Simulation summary

Task: estimate the r2SCAN+U result for Na2MnF4 (Pbam, No. 55).
Answer: magnetic moment 0.0 μ_B/atom